DFT results

With DFT-PBEsol, we obtain for Mn2Fe4SiGe in P4/mmm, No. 123 an elastic constant C13 of 239.8 GPa, an elastic constant C33 of 283.9 GPa, an elastic constant C44 of 178.8 GPa, a max. atomic spin moment ms of 2.603 Bohr magnetons, a Poisson's ratio (Voigt–Reuss–Hill average) of 0.365 and a polycrystalline longitudinal sound velocity of 6.510 km/s. With PBE0, we obtain for Pd2TeSeO6 in Cm, No. 8 (under uniaxial strain of +2% in the [010] direction) a computed lowest direct band-gap energy E_dir of 3.481 eV.